Simulation summary

formula	case	functional	remark	result
C occupying one Si site near the interface between (1-100)-oriented 4H-SiC and its SiO2 overlayer	1.1 Å into the 4H-SiC from interface 1, at a site bonded to 3 C + 1 O	TASK	one site in one model; the same calculation in HSE06 missed its lab check	effective correlation energy U (negative for negative-U behavior), charge state 0 3.37 eV; effective correlation energy U (negative for negative-U behavior), charge state -1 0.03 eV
a regular Si-Si bond near the interface of SiO2 on Si(001) (model 3)	1.6 Å into the Si from interface 1, at a site bonded to 1 O + 3 Si	TASK	one site in one model; the same calculation in HSE06 missed its lab check	effective correlation energy U (negative for negative-U behavior), charge state +1 -1.04 eV
single N-for-O substitution in an amorphous InGaZnO4 model obtained by cooling at 270 K ps⁻¹	O site with Ga–O = 1.89 Å and Zn–O = 2.04, 2.04, 2.10 Å before defect formation	DD-PBE0	a learned potential made the glass; not checked against measurements, and a related check on crystals missed; a single hole may be bound too weakly; one site in one model; may include the glass's own relaxation	effective two-electron correlation energy (U_eff) -0.44 eV
O-vacancy defect near the interface of an amorphous Al2O3 film on amorphous SiO2	distance to interface 1 = 4.4 Å, in a-Al2O3, Al coordination number 3	r²SCAN	one site in one model; includes a wider rearrangement of the stack; not converged with the cell's size; a lower structure may be missing; the same calculation in HSE06 missed its lab check	effective correlation energy U (negative for negative-U behavior), charge state +1 -0.21 eV
interstitial O in amorphous In-Ga-Zn oxide (In:Ga:Zn = 2:1:1)	at a site where it rests at charge 0 as a peroxide ion, with O bonded to Zn at 2.09 Å, Zn at 2.13 Å, In at 2.36 Å, and O bonded to Ga at 1.95 Å, Zn at 2.08 Å, In at 2.36 Å	HSE06	a learned potential made the glass; not checked against measurements, and a related check on crystals missed; a single hole may be bound too weakly; one site in one model; includes a lasting rearrangement of the glass	effective two-electron correlation energy (U_eff) -1.03 eV
an interstitial O2 molecule in amorphous In-Ga-Zn oxide (In:Ga:Zn = 1:4:1)	at a site beside a void where it rests at charge 0 as a triplet O2 molecule, with O bonded to no metal, and O bonded to no metal	HISS	a learned potential made the glass; not checked against measurements, and a related check on crystals missed; one site in one model	effective two-electron correlation energy (U_eff) -0.12 eV
interstitial H near the interface of amorphous Al2O3 on amorphous In3GaZn2O8	5.8 Å into the amorphous Al2O3 from interface 1, bonded to 1 O at charge +1, bonded to 2 Al at charge -1	HSE06	one site in one model; its depth differs with its charge; this method missed its lab check	effective correlation energy U (negative for negative-U behavior), charge state 0 -3.34 eV
interstitial O2 in an amorphous In–Ga–Zn oxide with atomic ratio In:Ga:Zn = 3:2:1	site: beside a void, form at q = 0: triplet O2, metal bonds: none on either O	DD-PBE0	a learned potential made the glass; not checked against measurements, and a related check on crystals missed; one site in one model	effective two-electron correlation energy (U_eff) 0.67 eV